Relaxed structures from a DFT study of N on O's site next to Ta on Zr's site in ZrO2 (P21/c)

They can include metastable forms and reference structures, such as a clean host or a free molecule. Learned potentials proposed many of the starting structures, and made any amorphous part.

A periodic cell (NO95TaZr47, charge +3, net moment 1 μB), relaxed in HSE06:
144
Lattice="-4.2653 -10.3944 -5.2491 4.2653 -10.3944 5.2491 -11.1837 5.1972 5.2491" pbc="T T T"
Zr -3.319 -10.17 -3.703
O -4.915 -9.037 -2.789
O -4.491 -11.707 -2.517
O -4.477 -6.511 -2.518
O -7.646 -9.321 -2.08
O -2.583 -4.26 -1.851
O -2.608 -14.693 -1.847
O -2.6 -9.493 -1.843
Zr -6.051 -10.599 -1.552
Zr -6.061 -5.436 -1.522
Zr -3.813 -13.208 -1.099
Zr -8.949 -8.015 -1.116
Zr -3.808 -8.011 -1.102
O -2.144 -17.302 -0.766
O -2.107 -12.102 -0.782
O -7.299 -12.001 -0.753
O -12.403 -6.895 -0.779
O -2.114 -6.876 -0.784
O -7.288 -6.848 -0.738
O -0.152 -19.617 -0.161
O -5.383 -14.324 -0.118
O -0.203 -14.338 -0.127
O -10.515 -9.13 -0.126
O -5.364 -9.13 -0.142
O -0.241 -9.143 -0.135
O -10.532 -3.929 -0.125
O -5.371 -3.943 -0.136
O -0.22 -3.925 -0.115
O -4.916 -11.663 0.113
O -10.065 -6.47 0.122
O -4.933 -6.472 0.119
O -8.142 -8.785 0.698
O -3.039 -3.492 0.748
O -3.031 -13.932 0.771
O -3.025 -8.706 0.769
O -13.345 -3.475 0.794
O -8.184 -3.542 0.753
Zr -1.263 -17.934 1.096
Zr -6.485 -12.751 1.1
Zr -1.363 -12.798 1.094
Zr -11.616 -7.591 1.097
Zr -6.499 -7.581 1.101
Zr -1.364 -7.554 1.072
Zr -11.628 -2.375 1.105
Zr -6.526 -2.405 1.088
Zr -1.351 -2.401 1.126
Zr 0.842 -10.244 1.441
Zr -4.261 -15.37 1.534
Zr 0.922 -15.354 1.534
Zr -9.39 -10.188 1.516
Zr -4.239 -10.174 1.517
Zr -9.402 -4.99 1.534
Zr -4.274 -4.971 1.513
Zr 0.9 -4.968 1.52
Zr -4.325 0.119 1.556
O -2.515 -11.289 1.848
O -12.842 -6.114 1.837
O -2.579 -6.088 1.835
O -2.601 -16.64 1.85
O -7.714 -11.327 1.881
O -7.733 -6.159 1.9
O -2.597 -0.971 1.87
O -7.701 -0.93 1.856
O -5.816 -14.259 2.501
O -0.667 -14.253 2.505
O -10.963 -9.091 2.498
O -5.793 -9.062 2.504
O -0.519 -9.044 2.516
O -10.969 -3.874 2.5
O -5.837 -3.849 2.511
O -0.675 -3.845 2.508
O -5.831 1.306 2.515
O -5.384 -16.931 2.743
O -10.527 -11.766 2.745
O -5.352 -11.722 2.737
O -0.176 -11.706 2.748
O -10.517 -6.55 2.748
O -0.275 -6.473 2.722
O -10.513 -1.339 2.75
O -5.348 -1.309 2.735
O -5.369 -6.515 2.759
O -8.632 -14.676 3.39
O -3.467 -14.686 3.369
O -3.439 -9.459 3.395
O -8.603 -9.444 3.386
O -8.637 -4.28 3.417
O -3.494 -4.241 3.381
O -8.631 0.875 3.408
Zr -6.931 -15.816 3.733
Zr -12.095 -10.611 3.706
Zr -6.92 -10.605 3.724
Zr -1.786 -10.62 3.731
Zr -12.089 -5.426 3.708
Zr -6.943 -5.41 3.739
Zr -1.849 -5.363 3.72
Zr -12.075 -0.211 3.721
Zr -6.951 -0.235 3.745
Zr -9.796 -13.208 4.14
Zr -4.699 -13.221 4.136
Zr 0.448 -13.223 4.137
Zr -9.829 -8.023 4.142
Zr -4.691 -8.01 4.147
Zr 0.318 -7.84 4.111
N 1.746 -9.484 4.215
Zr -9.853 -2.818 4.157
Zr -4.705 -2.798 4.171
Zr -9.797 2.329 4.161
O -8.139 -12.066 4.481
O -2.994 -12.084 4.457
O 2.241 -12.034 4.452
O -2.986 -6.881 4.479
O -8.155 -1.716 4.502
O -8.195 -6.808 4.574
O -6.281 -9.098 5.139
O -1.044 -9.108 5.17
O -6.267 -3.923 5.157
O -10.942 3.933 5.341
O -10.972 -11.682 5.379
O -5.795 -11.654 5.363
O -0.667 -11.684 5.352
O -10.967 -6.466 5.363
O -5.817 -6.461 5.402
O -0.657 -6.47 5.381
O -10.964 -1.265 5.37
O -5.823 -1.272 5.373
O 1.55 -9.156 5.525
O -3.921 -8.721 6.024
O -3.914 -3.513 6.011
O -9.061 1.68 6.028
O -9.081 -8.65 6.059
O -9.126 -3.514 6.128
Zr -7.386 -7.559 6.37
Zr -2.258 -7.587 6.372
Zr -7.402 -2.406 6.371
Zr -5.137 -10.187 6.765
Zr -5.121 -4.962 6.767
O -8.573 -11.278 7.091
O -3.458 -6.114 7.101
O -8.605 -0.92 7.108
O -8.587 -5.96 7.31
O -6.686 -9.049 7.754
O -6.78 -3.945 7.816
O -6.268 -6.525 8.049
Ta -7.666 -5.502 9.077

A periodic cell (NO95TaZr47), relaxed in HSE06:
144
Lattice="-4.2653 -10.3944 -5.2491 4.2653 -10.3944 5.2491 -11.1837 5.1972 5.2491" pbc="T T T"
Zr -3.363 -10.177 -3.719
O -4.933 -9.061 -2.741
O -4.484 -11.726 -2.5
O -4.479 -6.531 -2.502
O -2.604 -14.689 -1.838
O -7.767 -9.5 -1.83
O -2.591 -9.48 -1.842
O -2.608 -4.297 -1.832
Zr -6.064 -10.606 -1.524
Zr -6.05 -5.417 -1.528
Zr -3.812 -13.211 -1.1
Zr -8.98 -7.979 -1.078
Zr -3.81 -8.013 -1.096
O -2.102 -17.291 -0.79
O -7.255 -12.102 -0.788
O -2.106 -12.087 -0.779
O -12.402 -6.899 -0.792
O -7.229 -6.915 -0.799
O -2.106 -6.892 -0.784
O -0.229 -19.525 -0.119
O -5.381 -14.327 -0.123
O -0.23 -14.325 -0.117
O -10.528 -9.138 -0.115
O -5.383 -9.12 -0.115
O -0.222 -9.122 -0.15
O -10.521 -3.889 -0.106
O -5.387 -3.934 -0.116
O -0.235 -3.93 -0.121
O -4.927 -11.654 0.124
O -4.918 -6.46 0.126
N -10.021 -6.377 0.166
O -3.05 -13.89 0.784
O -8.189 -8.695 0.8
O -3.04 -8.703 0.784
O -8.235 -3.588 0.804
O -13.346 -3.496 0.791
O -3.054 -3.496 0.793
Zr -1.341 -17.971 1.098
Zr -6.495 -12.773 1.098
Zr -1.345 -12.776 1.105
Zr -6.504 -7.576 1.09
Zr -1.336 -7.573 1.094
Zr -11.599 -7.541 1.092
Zr -11.643 -2.374 1.09
Zr -6.495 -2.389 1.11
Zr -1.342 -2.377 1.102
Zr -4.251 -15.375 1.521
Zr 0.899 -15.371 1.527
Zr -9.402 -10.17 1.53
Zr -4.251 -10.172 1.527
Zr 0.901 -10.177 1.525
Ta -9.429 -5.01 1.469
Zr -4.253 -4.979 1.525
Zr 0.91 -4.966 1.518
Zr -4.252 0.227 1.537
O -2.541 -16.484 1.83
O -7.694 -11.291 1.837
O -7.761 -6.057 1.806
O -2.553 -6.103 1.838
O -7.711 -0.932 1.844
O -2.55 -0.896 1.839
O -2.554 -11.304 1.853
O -12.848 -6.105 1.856
O -10.92 -3.921 2.428
O -5.818 -14.257 2.507
O -0.672 -14.257 2.507
O -5.819 -9.059 2.502
O -0.672 -9.067 2.494
O -10.958 -9.034 2.516
O -5.833 -3.867 2.504
O -0.672 -3.863 2.503
O -5.835 1.331 2.506
O -5.356 -16.93 2.722
O -10.512 -11.723 2.749
O -5.365 -11.731 2.746
O -5.414 -6.529 2.737
O -0.218 -6.535 2.742
O -10.527 -1.363 2.744
O -5.371 -1.343 2.746
O -0.219 -11.728 2.755
O -10.468 -6.481 2.757
O -8.639 -14.696 3.426
O -3.487 -14.69 3.407
O -8.638 -9.498 3.419
O -3.494 -9.5 3.418
O 1.662 -9.494 3.407
O -8.672 -4.336 3.38
O -3.5 -4.308 3.414
O -8.639 0.884 3.41
Zr -6.905 -15.819 3.75
Zr -12.083 -10.61 3.725
Zr -6.933 -10.611 3.723
Zr -1.792 -10.621 3.732
Zr -12.088 -5.423 3.726
Zr -6.95 -5.407 3.726
Zr -1.784 -5.42 3.72
Zr -12.084 -0.219 3.725
Zr -6.929 -0.219 3.728
Zr -9.839 -13.218 4.15
Zr -4.701 -13.214 4.135
Zr 0.457 -8.016 4.147
Zr -9.826 -2.828 4.137
Zr 0.455 -13.213 4.156
Zr -9.837 -8.012 4.155
Zr -4.702 -8.012 4.151
Zr -4.695 -2.823 4.155
Zr -9.831 2.374 4.161
O -8.133 -12.094 4.462
O -3 -12.114 4.486
O 2.156 -12.09 4.467
O -8.127 -6.903 4.458
O -2.997 -6.897 4.459
O -8.131 -1.716 4.457
O -6.266 -9.126 5.127
O -1.112 -9.133 5.124
O -6.27 -3.938 5.125
O -10.957 -11.657 5.373
O -5.801 -11.652 5.368
O -0.674 -11.666 5.384
O -10.96 -6.463 5.376
O -5.803 -6.464 5.375
O -0.66 -6.462 5.36
O -10.95 -1.262 5.367
O -5.807 -1.268 5.374
O -10.957 3.933 5.375
O -9.082 -8.69 6.038
O -3.933 -8.706 6.032
O 1.216 -8.692 6.037
O -9.076 -3.507 6.025
O -3.936 -3.499 6.041
O -9.074 1.694 6.025
Zr -2.229 -7.576 6.347
Zr -7.371 -7.578 6.353
Zr -7.373 -2.381 6.353
Zr -5.133 -10.176 6.773
Zr -5.124 -4.986 6.79
O -8.58 -11.285 7.085
O -8.581 -6.099 7.087
O -3.43 -6.108 7.094
O -8.574 -0.899 7.085
O -6.7 -9.07 7.752
O -6.703 -3.863 7.755
O -6.253 -6.536 7.999
Zr -7.817 -5.419 8.975

A periodic cell (NO95TaZr47, charge -1, net moment 1 μB), relaxed in HSE06:
144
Lattice="-4.2653 -10.3944 -5.2491 4.2653 -10.3944 5.2491 -11.1837 5.1972 5.2491" pbc="T T T"
Zr -3.388 -10.204 -3.761
O -4.951 -9.063 -2.743
O -4.492 -11.722 -2.474
O -4.477 -6.537 -2.506
O -2.594 -14.683 -1.849
O -7.766 -9.492 -1.832
O -2.605 -9.503 -1.82
O -2.611 -4.307 -1.842
Zr -6.053 -10.612 -1.525
Zr -6.049 -5.417 -1.528
Zr -3.811 -13.213 -1.104
Zr -8.965 -8.015 -1.102
Zr -3.804 -8.028 -1.107
O -2.102 -17.284 -0.788
O -7.259 -12.085 -0.783
O -2.101 -12.097 -0.783
O -12.456 -6.887 -0.815
O -7.259 -6.895 -0.787
O -2.101 -6.906 -0.787
O -0.234 -19.492 -0.125
O -5.379 -14.322 -0.125
O -0.229 -14.322 -0.125
O -10.536 -9.125 -0.125
O -5.382 -9.127 -0.117
O -0.222 -9.134 -0.114
O -0.221 -3.954 -0.132
O -10.53 -3.937 -0.123
O -5.4 -3.931 -0.118
O -4.925 -11.657 0.133
O -10.101 -6.466 0.116
O -4.923 -6.459 0.116
O -3.047 -13.895 0.785
O -8.203 -8.689 0.788
O -3.051 -8.695 0.796
O -13.336 -3.504 0.772
O -8.21 -3.49 0.797
O -3.047 -3.523 0.773
Zr -1.334 -17.977 1.099
Zr -6.495 -12.77 1.101
Zr -1.341 -12.772 1.102
Zr -11.668 -7.573 1.084
Zr -6.49 -7.572 1.094
Zr -1.338 -7.586 1.103
Zr -11.647 -2.381 1.095
Zr -6.504 -2.373 1.107
Zr -1.305 -2.347 1.075
Zr -4.251 -15.372 1.526
Zr 0.901 -15.367 1.523
Zr -9.405 -10.169 1.524
Zr -4.254 -10.175 1.53
Zr -9.413 -4.981 1.527
Zr -4.242 -4.97 1.518
Zr 0.901 -4.981 1.519
Zr -4.251 0.216 1.531
Zr 0.928 -10.187 1.556
O -2.544 -16.487 1.838
O -7.696 -11.285 1.839
O -2.553 -11.298 1.842
O -12.825 -6.092 1.842
O -7.7 -6.093 1.83
O -2.54 -6.101 1.836
O -7.711 -0.88 1.845
O -2.558 -0.898 1.851
O -5.816 -14.251 2.502
O -0.675 -14.264 2.499
O -10.979 -9.053 2.494
O -5.823 -9.057 2.507
O -0.664 -9.072 2.504
O -10.97 -3.861 2.506
O -5.821 -3.859 2.501
O -0.659 -3.868 2.501
O -5.832 1.339 2.503
O -5.359 -16.925 2.748
O -10.513 -11.724 2.748
O -10.505 -6.528 2.749
O -5.368 -6.534 2.735
O -0.208 -6.542 2.745
O -5.37 -11.724 2.755
O -0.226 -11.735 2.751
O -10.52 -1.334 2.752
O -5.385 -1.325 2.753
O -8.623 -14.671 3.391
O -3.492 -14.691 3.417
O -8.644 -9.49 3.41
O -3.49 -9.498 3.415
O 1.674 -9.514 3.427
O -8.641 -4.298 3.41
O -3.49 -4.298 3.411
O -8.694 0.917 3.44
Zr -6.954 -15.82 3.716
Zr -12.082 -10.612 3.724
Zr -6.937 -10.611 3.73
Zr -1.785 -10.618 3.728
Zr -12.09 -5.414 3.726
Zr -6.932 -5.415 3.714
Zr -1.775 -5.416 3.716
Zr -12.087 -0.225 3.725
Zr -6.973 -0.198 3.731
Zr -9.843 -13.218 4.149
Zr -9.845 -8.007 4.149
Zr -4.69 -8.011 4.148
Zr 0.48 -8.039 4.146
Zr -4.693 -2.809 4.145
Zr -4.7 -13.212 4.155
Zr 0.459 -13.218 4.165
Zr -9.847 -2.823 4.155
Ta -9.929 2.439 4.19
O -2.982 -6.901 4.449
O -8.139 -12.085 4.461
O -2.997 -12.091 4.469
O 2.104 -12.079 4.48
O -8.138 -6.891 4.461
O -8.144 -1.702 4.466
O -6.264 -9.125 5.136
O -1.11 -9.132 5.126
O -6.263 -3.928 5.12
O -5.803 -6.455 5.341
O -5.812 -11.652 5.378
O -0.675 -11.66 5.382
O -10.953 -11.649 5.37
O -10.95 -6.465 5.382
O -0.656 -6.455 5.369
O -10.956 -1.275 5.375
O -5.815 -1.257 5.375
N -10.894 3.898 5.355
O -9.074 -8.7 6.029
O -3.931 -8.683 6.036
O 1.212 -8.686 6.047
O -9.07 -3.51 6.04
O -3.93 -3.481 6.025
O -9.11 1.71 5.999
Zr -7.364 -7.578 6.345
Zr -2.22 -7.572 6.342
Zr -7.369 -2.385 6.354
Zr -5.144 -10.149 6.798
Zr -5.131 -4.976 6.761
O -8.579 -11.292 7.083
O -8.56 -6.134 7.109
O -3.398 -6.067 7.058
O -8.573 -0.897 7.082
O -6.69 -3.865 7.75
O -6.722 -9.04 7.781
O -6.133 -6.53 7.937
Zr -7.739 -5.494 9.008

A periodic cell (NO95TaZr47, charge +3, net moment 1 μB), relaxed in DD-r2SCAN (20.6% exact exchange):
144
Lattice="-4.2734 -10.3983 -5.2344 4.2734 -10.3983 5.2344 -11.1317 5.1992 5.2344" pbc="T T T"
Zr -3.323 -10.178 -3.692
O -4.915 -9.04 -2.777
O -4.478 -11.714 -2.515
O -4.467 -6.516 -2.516
O -7.633 -9.325 -2.068
O -2.624 -14.723 -1.82
O -2.615 -9.519 -1.816
O -2.596 -4.281 -1.828
Zr -6.035 -10.598 -1.547
Zr -6.046 -5.432 -1.517
Zr -3.805 -13.208 -1.096
Zr -8.928 -8.011 -1.111
Zr -3.801 -8.009 -1.099
O -2.125 -17.332 -0.785
O -2.085 -12.129 -0.799
O -7.27 -12.016 -0.76
O -12.351 -6.921 -0.797
O -2.093 -6.9 -0.8
O -7.257 -6.862 -0.746
O -0.159 -19.628 -0.156
O -5.375 -14.329 -0.111
O -0.209 -14.345 -0.12
O -10.491 -9.134 -0.119
O -5.355 -9.133 -0.136
O -0.246 -9.146 -0.126
O -10.508 -3.932 -0.116
O -5.361 -3.944 -0.129
O -0.226 -3.926 -0.109
O -4.893 -11.665 0.107
O -10.027 -6.469 0.119
O -4.909 -6.471 0.114
O -8.125 -8.775 0.71
O -3.032 -13.918 0.787
O -3.028 -8.686 0.787
O -13.322 -3.451 0.815
O -8.17 -3.524 0.77
O -3.038 -3.476 0.761
Zr -1.255 -17.952 1.089
Zr -6.46 -12.759 1.1
Zr -1.351 -12.807 1.093
Zr -11.576 -7.598 1.096
Zr -6.472 -7.588 1.099
Zr -1.352 -7.562 1.07
Zr -11.589 -2.381 1.104
Zr -6.498 -2.408 1.087
Zr -1.339 -2.405 1.124
Zr 0.848 -10.25 1.441
Zr -4.245 -15.379 1.531
Zr 0.924 -15.366 1.53
Zr -9.358 -10.197 1.515
Zr -4.22 -10.182 1.513
Zr -9.37 -4.996 1.531
Zr -4.254 -4.977 1.51
Zr 0.903 -4.973 1.516
Zr -4.3 0.122 1.548
O -2.578 -16.637 1.83
O -2.483 -11.27 1.824
O -12.777 -6.09 1.812
O -2.548 -6.069 1.813
O -7.656 -0.908 1.834
O -7.67 -11.312 1.865
O -7.69 -6.146 1.884
O -2.571 -0.961 1.858
O -5.796 -14.262 2.502
O -0.662 -14.257 2.503
O -10.928 -9.091 2.498
O -5.773 -9.064 2.503
O -0.52 -9.05 2.516
O -10.934 -3.872 2.501
O -5.816 -3.849 2.51
O -0.669 -3.845 2.508
O -5.808 1.308 2.514
O -5.35 -16.938 2.732
O -10.478 -11.772 2.734
O -5.317 -11.727 2.726
O -0.156 -11.711 2.739
O -10.468 -6.554 2.738
O -5.334 -6.519 2.748
O -0.255 -6.479 2.708
O -10.464 -1.341 2.737
O -5.315 -1.312 2.726
O -8.611 -14.705 3.403
O -3.455 -14.708 3.375
O -8.579 -9.465 3.397
O -3.433 -9.483 3.406
O -8.614 -4.3 3.427
O -3.484 -4.261 3.391
O -8.611 0.851 3.422
Zr -6.893 -15.815 3.724
Zr -12.044 -10.609 3.697
Zr -6.883 -10.603 3.716
Zr -1.764 -10.617 3.722
Zr -12.038 -5.421 3.7
Zr -6.906 -5.406 3.731
Zr -1.825 -5.361 3.711
Zr -12.023 -0.205 3.712
Zr -6.914 -0.23 3.737
Zr -9.753 -13.207 4.131
Zr -4.668 -13.22 4.126
Zr 0.465 -13.222 4.128
Zr -9.787 -8.019 4.133
Zr -4.663 -8.006 4.138
Zr 0.335 -7.841 4.095
Zr -9.809 -2.812 4.146
Zr -9.752 2.336 4.15
N 1.75 -9.502 4.203
Zr -4.676 -2.793 4.16
O -2.951 -12.108 4.428
O 2.263 -12.046 4.429
O -2.942 -6.905 4.448
O -8.082 -12.092 4.452
O -8.097 -1.739 4.473
O -8.141 -6.825 4.551
O -6.25 -9.102 5.132
O -6.235 -3.926 5.15
O -1.027 -9.109 5.159
O -5.749 -11.656 5.344
O -0.635 -11.683 5.335
O -10.908 -6.464 5.345
O -10.882 3.938 5.32
O -10.915 -11.687 5.359
O -5.771 -6.461 5.384
O -0.626 -6.469 5.361
O -10.903 -1.262 5.35
O -5.779 -1.269 5.356
O 1.559 -9.157 5.517
O -3.903 -8.701 6.03
O -3.894 -3.492 6.016
O -9.03 1.71 6.034
O -9.049 -8.631 6.064
O -9.089 -3.495 6.133
Zr -7.34 -7.567 6.355
Zr -2.224 -7.593 6.356
Zr -7.354 -2.411 6.356
Zr -5.097 -10.195 6.748
Zr -5.08 -4.968 6.749
O -8.504 -11.258 7.052
O -3.401 -6.092 7.063
O -8.533 -0.894 7.067
O -8.523 -5.953 7.283
O -6.643 -9.049 7.74
O -6.738 -3.946 7.801
O -6.21 -6.525 8.023
Ta -7.602 -5.501 9.05

A periodic cell (NO95TaZr47), relaxed in DD-r2SCAN (20.6% exact exchange):
144
Lattice="-4.2734 -10.3983 -5.2344 4.2734 -10.3983 5.2344 -11.1317 5.1992 5.2344" pbc="T T T"
Zr -3.369 -10.185 -3.709
O -4.936 -9.061 -2.728
O -4.472 -11.731 -2.5
O -4.467 -6.534 -2.502
O -2.619 -14.716 -1.815
O -7.768 -9.527 -1.805
O -2.606 -9.506 -1.818
O -2.622 -4.322 -1.808
Zr -6.05 -10.604 -1.52
Zr -6.036 -5.413 -1.525
Zr -3.805 -13.209 -1.098
Zr -8.957 -7.977 -1.077
Zr -3.804 -8.01 -1.094
O -2.081 -17.319 -0.809
O -7.219 -12.13 -0.807
O -2.085 -12.114 -0.797
O -12.35 -6.925 -0.812
O -7.195 -6.938 -0.817
O -2.084 -6.917 -0.804
O -0.234 -19.534 -0.113
O -5.372 -14.334 -0.117
O -0.235 -14.332 -0.112
O -10.502 -9.142 -0.11
O -5.374 -9.125 -0.109
O -0.228 -9.127 -0.144
O -10.495 -3.892 -0.101
O -5.377 -3.937 -0.111
O -0.241 -3.933 -0.116
O -4.904 -11.655 0.116
O -4.895 -6.459 0.119
N -9.983 -6.373 0.162
O -3.053 -13.872 0.8
O -8.177 -8.676 0.816
O -3.044 -8.682 0.801
O -8.22 -3.571 0.818
O -13.32 -3.474 0.808
O -3.058 -3.473 0.811
Zr -1.33 -17.982 1.094
Zr -6.469 -12.783 1.094
Zr -1.334 -12.785 1.1
Zr -6.479 -7.583 1.087
Zr -1.325 -7.58 1.09
Zr -11.561 -7.548 1.089
Zr -11.602 -2.38 1.087
Zr -6.471 -2.395 1.106
Zr -1.332 -2.382 1.098
Zr -4.232 -15.385 1.515
Zr 0.902 -15.381 1.521
Zr -9.369 -10.179 1.524
Zr -4.233 -10.18 1.521
Zr 0.905 -10.185 1.52
Ta -9.395 -5.017 1.465
Zr -4.235 -4.985 1.52
Zr 0.913 -4.973 1.513
Zr -4.235 0.222 1.531
O -2.508 -16.467 1.804
O -7.647 -11.271 1.81
O -2.522 -11.285 1.827
O -12.789 -6.086 1.832
O -2.52 -6.081 1.812
O -7.719 -6.039 1.784
O -7.665 -0.91 1.819
O -2.517 -0.872 1.813
O -10.884 -3.921 2.427
O -5.798 -14.259 2.504
O -0.665 -14.259 2.505
O -5.798 -9.059 2.501
O -0.667 -9.067 2.493
O -10.923 -9.035 2.513
O -5.813 -3.866 2.502
O -0.667 -3.862 2.501
O -5.815 1.335 2.503
O -5.322 -16.938 2.707
O -10.462 -11.729 2.734
O -5.331 -11.737 2.731
O -0.199 -11.734 2.74
O -10.418 -6.484 2.742
O -5.38 -6.531 2.722
O -0.197 -6.539 2.726
O -10.478 -1.365 2.729
O -5.337 -1.344 2.731
O -8.617 -14.724 3.436
O -3.478 -14.716 3.413
O -8.616 -9.524 3.429
O -3.487 -9.526 3.427
O 1.655 -9.52 3.417
O -8.648 -4.358 3.389
O -3.493 -4.332 3.424
O -8.617 0.862 3.419
Zr -6.868 -15.818 3.737
Zr -12.031 -10.608 3.714
Zr -6.897 -10.609 3.712
Zr -1.77 -10.619 3.721
Zr -12.035 -5.419 3.714
Zr -6.914 -5.403 3.715
Zr -1.762 -5.416 3.708
Zr -12.032 -0.213 3.714
Zr -6.892 -0.214 3.717
Zr -9.795 -13.217 4.138
Zr -4.672 -13.214 4.123
Zr 0.47 -13.212 4.143
Zr -9.792 -8.009 4.143
Zr -4.672 -8.009 4.138
Zr 0.472 -8.013 4.134
Zr -9.781 -2.823 4.124
Zr -4.666 -2.818 4.142
Zr -9.786 2.381 4.148
O -8.074 -12.121 4.429
O 2.185 -12.118 4.434
O -8.069 -6.928 4.424
O -2.953 -6.923 4.425
O -8.071 -1.739 4.424
O -2.958 -12.138 4.455
O -6.235 -9.132 5.118
O -1.095 -9.138 5.115
O -6.238 -3.941 5.117
O -5.754 -11.654 5.347
O -0.629 -6.462 5.338
O -10.889 -1.26 5.344
O -10.896 -11.659 5.35
O -0.642 -11.668 5.362
O -10.9 -6.462 5.354
O -5.757 -6.463 5.353
O -5.761 -1.266 5.352
O -10.897 3.937 5.352
O -9.049 -8.668 6.041
O -3.914 -8.685 6.034
O 1.22 -8.671 6.039
O -9.043 -3.485 6.027
O -3.917 -3.475 6.043
O -9.04 1.718 6.027
Zr -7.323 -7.585 6.334
Zr -2.196 -7.583 6.328
Zr -7.325 -2.387 6.335
Zr -5.093 -10.185 6.753
Zr -5.083 -4.992 6.769
O -8.509 -11.265 7.044
O -8.511 -6.077 7.047
O -8.504 -0.875 7.044
O -3.374 -6.085 7.052
O -6.657 -9.07 7.735
O -6.66 -3.862 7.739
O -6.195 -6.539 7.97
Zr -7.757 -5.415 8.949

A periodic cell (NO95TaZr47, charge -1, net moment 1 μB), relaxed in DD-r2SCAN (20.6% exact exchange):
144
Lattice="-4.2734 -10.3983 -5.2344 4.2734 -10.3983 5.2344 -11.1317 5.1992 5.2344" pbc="T T T"
Zr -3.392 -10.214 -3.749
O -4.953 -9.065 -2.73
O -4.481 -11.729 -2.471
O -4.465 -6.542 -2.505
O -2.609 -14.712 -1.824
O -7.767 -9.521 -1.806
O -2.621 -9.531 -1.792
O -2.625 -4.331 -1.817
Zr -6.039 -10.612 -1.52
Zr -6.036 -5.415 -1.524
Zr -3.805 -13.214 -1.1
Zr -8.944 -8.014 -1.099
Zr -3.798 -8.026 -1.103
O -2.083 -17.312 -0.803
O -7.223 -12.114 -0.8
O -2.08 -12.126 -0.8
O -12.409 -6.905 -0.828
O -7.223 -6.922 -0.805
O -2.08 -6.931 -0.804
O -0.241 -19.499 -0.121
O -5.371 -14.331 -0.118
O -0.235 -14.329 -0.118
O -10.513 -9.131 -0.119
O -5.373 -9.133 -0.111
O -0.228 -9.14 -0.107
O -0.226 -3.96 -0.123
O -10.507 -3.942 -0.117
O -5.392 -3.936 -0.112
O -4.903 -11.661 0.127
O -10.062 -6.468 0.11
O -4.899 -6.46 0.109
O -3.052 -13.878 0.804
O -8.192 -8.67 0.806
O -3.056 -8.674 0.815
O -13.311 -3.484 0.791
O -8.2 -3.469 0.815
O -3.052 -3.501 0.789
Zr -1.324 -17.989 1.096
Zr -6.47 -12.781 1.099
Zr -1.331 -12.783 1.099
Zr -11.628 -7.581 1.081
Zr -6.465 -7.581 1.091
Zr -1.328 -7.595 1.1
Zr -11.608 -2.388 1.093
Zr -6.479 -2.38 1.104
Zr -1.295 -2.354 1.073
Zr -4.234 -15.384 1.522
Zr 0.904 -15.379 1.519
Zr -9.373 -10.179 1.52
Zr -4.236 -10.184 1.525
Zr -9.38 -4.989 1.522
Zr -4.225 -4.977 1.513
Zr 0.904 -4.989 1.515
Zr -4.234 0.209 1.527
Zr 0.931 -10.196 1.551
O -2.513 -16.471 1.813
O -7.65 -11.267 1.814
O -2.521 -11.279 1.816
O -12.765 -6.074 1.821
O -7.652 -6.072 1.804
O -2.507 -6.079 1.81
O -7.664 -0.86 1.819
O -2.528 -0.879 1.829
O -5.797 -14.255 2.501
O -0.67 -14.267 2.499
O -10.945 -9.056 2.494
O -5.804 -9.06 2.505
O -0.659 -9.073 2.504
O -10.936 -3.862 2.505
O -5.8 -3.86 2.5
O -0.654 -3.868 2.5
O -5.811 1.34 2.502
O -5.326 -16.935 2.734
O -10.464 -11.732 2.734
O -5.336 -11.731 2.741
O -0.207 -11.741 2.737
O -10.457 -6.534 2.735
O -5.333 -6.54 2.721
O -0.189 -6.547 2.731
O -10.471 -1.338 2.738
O -5.35 -1.329 2.738
O -8.6 -14.698 3.399
O -3.485 -14.722 3.428
O -8.623 -9.519 3.421
O -3.484 -9.526 3.425
O 1.669 -9.536 3.435
O -8.619 -4.324 3.42
O -3.483 -4.323 3.422
O -8.668 0.893 3.446
Zr -6.917 -15.822 3.706
Zr -12.03 -10.612 3.714
Zr -6.901 -10.611 3.72
Zr -1.763 -10.617 3.717
Zr -12.039 -5.413 3.717
Zr -6.895 -5.413 3.704
Zr -1.754 -5.413 3.706
Zr -12.035 -0.219 3.715
Zr -6.936 -0.195 3.72
Zr -9.8 -13.218 4.137
Zr -4.672 -13.213 4.143
Zr -9.8 -8.006 4.138
Zr -4.661 -8.01 4.135
Zr 0.493 -8.036 4.135
Zr -9.803 -2.82 4.142
Zr -4.665 -2.805 4.133
Zr 0.471 -13.219 4.153
Ta -9.878 2.436 4.18
O -8.08 -12.114 4.429
O -2.954 -12.121 4.435
O 2.129 -12.101 4.448
O -8.079 -6.918 4.428
O -2.938 -6.928 4.415
O -8.086 -1.727 4.432
O -6.232 -9.132 5.127
O -1.094 -9.138 5.118
O -6.232 -3.932 5.111
O -10.893 -11.651 5.348
O -5.757 -6.456 5.32
O -0.625 -6.457 5.347
N -10.843 3.906 5.336
O -5.766 -11.656 5.357
O -0.644 -11.663 5.36
O -10.89 -6.466 5.36
O -10.895 -1.275 5.354
O -5.769 -1.257 5.353
O -9.04 -8.681 6.033
O -3.912 -8.665 6.037
O 1.217 -8.669 6.049
O -9.037 -3.49 6.041
O -3.913 -3.46 6.029
O -9.071 1.727 6.002
Zr -7.315 -7.586 6.329
Zr -2.188 -7.582 6.324
Zr -7.322 -2.392 6.336
Zr -5.09 -4.984 6.742
Zr -5.104 -10.16 6.777
O -8.509 -11.274 7.044
O -3.346 -6.05 7.019
O -8.504 -0.877 7.044
O -8.492 -6.113 7.069
O -6.648 -3.867 7.733
O -6.676 -9.044 7.763
O -6.085 -6.539 7.91
Zr -7.683 -5.487 8.982
